compound; symmetry; system; theory; remark; result
gas-phase reaction Rh(EtCp)(chd) + NH3 → Rh(NH2)(chd) + EtCpH; -; chd: 1,3-cyclohexadiene; transition-state theory on PBE0-D3(BJ); "not checked against measurements; the saddle lies below the separated products; the barrier from the reactants' complex may be much higher"; "lg(k′/s⁻¹) at 200 °C and 100 Pa coreactant partial pressure, pseudo-first-order -15.3; lg(k′/s⁻¹) at 300 °C and 100 Pa coreactant partial pressure, pseudo-first-order -12.3; lg(k′/s⁻¹) at 400 °C and 100 Pa coreactant partial pressure, pseudo-first-order -10.1"
a-TiO2 (4.1 OH/nm²); -; "reaction O-H* + Hf(NMe2)4 → O-Hf(NMe2)3* + HNMe2 (Hf(NMe2)4 = tetrakis(dimethylamido)hafnium) at a full inhibitor layer of pyridine (bound by pyridine + H* → C5H6N*; 1.4 per nm²), 1.46 nm² surface unit cell, gas-phase pressure of 10 Pa"; transition-state theory on optB88-vdW//r2SCAN+rVV10; "not checked against measurements; from a constrained structure, not a true saddle; includes a rearrangement of the surface; one patch of a glass that a learned potential made; the reference layer relaxed to a lower form; with estimated vibrations"; base-10 logarithm of the reverse rate coefficient in s⁻¹ at 250 °C 3.1
Ag; Fm-3m; glide on (111) with slip vector 1/2[1-10]; PBEsol on r2SCAN geometries; not checked against measurements; γ_usf, relaxed parallel as well as perpendicular to the slip plane 121 mJ/m²
(O2)_i in a-InZnO (In:Zn = 2:1); -; at a site beside a void where it rests at charge 0 as a triplet O2 molecule, with O bonded to no metal, and O bonded to Zn at 2.27 Å, Zn at 2.45 Å; HISS; "a learned potential made the glass; not checked against measurements, and a related check on crystals missed; one site in one model"; "(0/2-) level's depth below the conduction band minimum 0.76 eV; (0/1-) level's depth below the conduction band minimum 0.74 eV; (1-/2-) level's depth below the conduction band minimum 0.78 eV"
formation of the SbBr⁺/O⁻ ion pair in electron collisions with free SbOBr molecules; -; -; PBE0-D3(BJ)//ωB97X-D3(BJ); not checked against measurements; 0 K thermochemical limit for the reaction 11.11 eV
Cs–Pt pair (neutral atoms, isolated); -; lowest electronic state found, classical scattering, repulsive part of the potential, Pt projectile on a stationary Cs target, lab-frame energy; scalar-relativistic r2SCAN; not checked against measurements; "elastic stopping cross section at 247 eV 679 eV Å²; elastic stopping cross section at 740 eV 1380 eV Å²; elastic stopping cross section at 2468 eV 2710 eV Å²; elastic stopping cross section at 7404 eV 4550 eV Å²"
Ru atom inserted into amorphous LaAlO3; -; q = +3 e, Fermi level in mid-gap, arithmetic mean over the global-minimum sites of the cells; PBEsol on r2SCAN geometries; "not checked against measurements; a learned potential made the glass"; "incorporation energy with respect to bulk Ru 3.70 eV; solution energy referenced to the isolated Ru atom -4.07 eV"
amorphous InGaZnO4 of low density (4.75 g/cm³); -; "O atom (bonded to 1 In, 1 Ga and 2 Zn; 3.12 Å from the defect) at an O vacancy (charge 0; the missing O was bonded to 3 In and 1 Ga; nearest metals In at 1.6 Å, In at 2.2 Å, In at 2.5 Å, Ga at 2.6 Å and Zn at 3.4 Å)"; r2SCAN; "not checked against measurements; a learned potential made the glass; with the core hole its sign may differ"; "O 1s binding energy shift without final-state effects, relative to the O average in the defect-free film 0.19 eV; initial-state contribution to the O 1s binding energy shift, referenced to the same atom with no defect present -0.02 eV"
hydroxylated (-111) surface of monoclinic ZrO2, with 4.5 bridging OH groups per nm²; -; reaction Hf(NO3)4 → Hf(NO3)3* + NO3*, 1.33 nm² surface unit cell, gas-phase pressure of 10 Pa; transition-state theory on HSE06-D3(BJ)//r2SCAN+rVV10; "r2SCAN+rVV10 missed its lab check on sticking probabilities; a higher saddle may lie on the way"; base-10 logarithm of the reverse rate coefficient in s⁻¹ at 250 °C 8.7
Si(100)-(2×1):Cl with one Cl on each dimer atom; -; "etch step (*Si)SiCl3 + Cl(g) → *Si• + SiCl4(g) (Cl• breaking the last Si-Si back bond; once the site has reacted with 2 Cl2), surface unit cell of 1.18 nm²"; HSE06-D3(BJ)//r2SCAN+rVV10 with a CCSD(T) cluster correction; "this method missed its lab check on barriers; includes the strain of a crowded layer; semilocal DFT tends to lower or remove radicals' barriers"; activation barrier relative to the adsorbed state 0.62 eV
ZrCl4 adsorbed on amorphous Si3N4 with 4.3 NH2 and 4.3 NH per nm²; -; adsorbed as the whole molecule, 0.86 per square nanometre; r2SCAN+rVV10; "not checked against measurements; one small patch, and a learned potential made the glass; the surface is metastable, as it has a lower form"; adsorbate binding energy Eb (more negative = stronger binding) -2.08 eV
the third transition state in the aqueous cleavage of the Si-N bond of Si(OPO(OH)2)(OH)2-NHSiH3 (a cluster model of nitride in phosphoric acid) by F⁻; -; "3 further explicit waters, etchant at 1 mol/L, associative path; at this point: Si-N breaks"; ωB97M-V/SMD//B3LYP-D4; -; "bond order (Wiberg) of the Si–N linkage to the departing fragment 0.12; charge of the central Si in Knizia's intrinsic atomic orbital scheme 1.97 e; intrinsic atomic orbital (IAO) charge of the departing nitrogen -1.01 e"